Calculated properties

According to PBEsol, orthorhombic GaInAu2O4 (space group #58) has a ΔHf of -1.09 eV/atom. At the vdW-DF-C09 level, tetragonal Ga4BaGe3 (space group #123) shows a cell volume per atom of 22.1 Å³/atom. At the optB88-vdW level, rhombohedral Pb2NaKBr6 (space group #146) (remark: doubtful: it includes the strain energy of another functional's geometry) shows a ΔHf of -1.50 eV/atom. According to PBEsol, orthorhombic Pd3MoTi2Ge3 (space group #38) (remark: doubtful) has a bulk resistivity at room temperature of 269.6 μΩ cm. According to mBEEF, tetragonal PtMoTiHf (space group #139) has a N(E) within ~0.4 eV of EF of 0.639 states/eV per atom and a ΔH_mix relative to Hf2MoPt (P4/mmm) and Ti2MoPt (P4/mmm) of 19.46 meV atom⁻¹. According to PBEsol, orthorhombic BaSBr (space group #71) has a cell volume per atom of 33.9 Å³/atom. At the PBEsol+SOC level, cubic FeEu2H6 (space group #225) (+1% biaxial strain in the (001) plane, other dimensions held) shows a total magnetic moment per atom of 1.55 μB/atom. At the r²SCAN level, trigonal GaInScN3 (space group #156) (+0.75% uniaxial strain along [0001]) shows an average transverse strain of -0.136 %.